We ran r2SCAN+rVV10 on a parallel bilayer of GaSe in AbbA BccB stacking (at -4% biaxial strain, sites lettered from the bottom, anions in capitals) (remark: not checked against measurements) and found that its distance from the top atomic plane of the lower layer to the bottom atomic plane of the upper layer is 3.370 Å, its electrostatic potential jump from the vacuum below to the vacuum above is -15.4 mV, its frequency of the shearing vibration between rigid layers is 11.9 1/cm, its out-of-plane rigid-layer mode frequency is 23.8 1/cm, its difference in mean electrostatic potential at the atomic sites (upper layer minus lower) is -15.6 mV and its areal density of electrons transferred from the bottom to the top layer is 0.48 ×10¹² cm⁻². When a bilayer of H-WSTe (S-W-Te from the bottom) in AbA BaB stacking (site order: bottom to top, uppercase = anion) is calculated with optB86b-vdW (remark: not checked against measurements; rough, as the gap is nearly or fully closed; sensitive to the choice of valence shells), the distance from the top atomic plane of the lower layer to the bottom atomic plane of the upper layer is 3.232 Å. We ran r2SCAN+rVV10 on a bilayer of MoSiGeN4 (N-Si-N-Mo-N-Ge-N from the bottom) on WSi2N4 in AbBcBbA BaAcAaB stacking (stacking listed bottom to top, anions in uppercase, layers strained to a common in-plane lattice constant) (remark: not checked against measurements) and found that its distance from the top atomic plane of the lower layer to the bottom atomic plane of the upper layer is 2.884 Å, its electrostatic potential jump from the vacuum below to the vacuum above is -578.2 mV, its frequency of the shearing vibration between rigid layers is 22.8 1/cm, its out-of-plane rigid-layer mode frequency is 31.6 1/cm and its areal density of electrons transferred from the bottom to the top layer is 0.03 ×10¹² cm⁻². We ran optB86b-vdW on two-layer GaS in parallel orientation (lower layer AbbA, upper layer BccB) (1 GPa pressure applied perpendicular to the layers, first letter is the lowest site, anion sites in capitals) (remark: not checked against measurements) and found that its distance from the top atomic plane of the lower layer to the bottom atomic plane of the upper layer is 2.968 Å, its electrostatic potential jump from the vacuum below to the vacuum above is -22.5 mV, its frequency of the shearing vibration between rigid layers is 20.1 1/cm, its out-of-plane rigid-layer mode frequency is 37.7 1/cm and its difference in mean electrostatic potential at the atomic sites (upper layer minus lower) is -22.2 mV. We ran r2SCAN+rVV10 on an untwisted (0°) bilayer of MgCl2 atop GaS with the bottom-to-top stacking sequence AbbA BcA (stacking listed bottom to top, anions in uppercase, layers strained to a common in-plane lattice constant) (remark: not checked against measurements) and found that its distance from the top atomic plane of the lower layer to the bottom atomic plane of the upper layer is 3.186 Å, its electrostatic potential jump from the vacuum below to the vacuum above is 98.5 mV, its frequency of the shearing vibration between rigid layers is 17.9 1/cm, its out-of-plane rigid-layer mode frequency is 36.9 1/cm and its areal density of electrons transferred from the bottom to the top layer is -2.29 ×10¹² cm⁻². We ran r2SCAN+rVV10 on an anti-aligned CdCl2 bilayer in the AbC AcB registry (site order: bottom to top, uppercase = anion) and found that its distance from the top atomic plane of the lower layer to the bottom atomic plane of the upper layer is 2.977 Å, its frequency of the shearing vibration between rigid layers is 16.8 1/cm and its out-of-plane rigid-layer mode frequency is 32.0 1/cm. When ZrSSe (Se-Zr-S upward) on ZrS2, AbC AcB stacked heterobilayer (stacking listed bottom to top, anions in uppercase, layers strained to a common in-plane lattice constant) is calculated with optB86b-vdW (remark: not checked against measurements; sensitive to the choice of valence shells), the distance from the top atomic plane of the lower layer to the bottom atomic plane of the upper layer is 3.040 Å. We ran rev-vdW-DF2 on a bilayer of BiTeI (Te-Bi-I from the bottom) on BiTeI (I-Bi-Te from the bottom) in AcB CaB stacking (site order: bottom to top, uppercase = anion) (remark: not checked against measurements; sensitive to the choice of valence shells) and found that its distance from the top atomic plane of the lower layer to the bottom atomic plane of the upper layer is 3.052 Å. We ran DFT-LDA on an antiparallel CaCl2 bilayer built from CdI2-type layers, AbC AcB stacked (site order: bottom to top, uppercase = anion) (remark: not checked against measurements) and found that its distance from the top atomic plane of the lower layer to the bottom atomic plane of the upper layer is 2.767 Å, its electrostatic potential jump from the vacuum below to the vacuum above is -88.5 mV, its frequency of the shearing vibration between rigid layers is 24.1 1/cm, its out-of-plane rigid-layer mode frequency is 42.4 1/cm and its difference in mean electrostatic potential at the atomic sites (upper layer minus lower) is -83.9 mV. We ran optB86b-vdW on a parallel bilayer of CdI2-type ZnBr2 on SnS2 in AbC AbC stacking (sites lettered from the bottom, anions in capitals, strained to a common lattice) (remark: not checked against measurements; sensitive to the choice of valence shells) and found that its distance from the top atomic plane of the lower layer to the bottom atomic plane of the upper layer is 3.121 Å. We ran r2SCAN+rVV10 on the AbbA BcA-stacked PtSSe/GaS heterobilayer with PtSSe on top (S-Pt-Se from the bottom) (stacking listed bottom to top, anions in uppercase, layers strained to a common in-plane lattice constant) (remark: not checked against measurements) and found that its distance from the top atomic plane of the lower layer to the bottom atomic plane of the upper layer is 3.022 Å, its electrostatic potential jump from the vacuum below to the vacuum above is 514.1 mV, its frequency of the shearing vibration between rigid layers is 17.8 1/cm, its out-of-plane rigid-layer mode frequency is 28.4 1/cm and its areal density of electrons transferred from the bottom to the top layer is 6.72 ×10¹² cm⁻². We ran r2SCAN+rVV10 on a bilayer of GaSe-type GaInS2 (S-Ga-In-S from the bottom) on HfSe2 in AbC AccA stacking (sites lettered from the bottom, anions in capitals, strained to a common lattice) (remark: not checked against measurements) and found that its distance from the top atomic plane of the lower layer to the bottom atomic plane of the upper layer is 3.143 Å, its electrostatic potential jump from the vacuum below to the vacuum above is -370.3 mV, its frequency of the shearing vibration between rigid layers is 14.4 1/cm, its out-of-plane rigid-layer mode frequency is 28.1 1/cm and its areal density of electrons transferred from the bottom to the top layer is -0.21 ×10¹² cm⁻².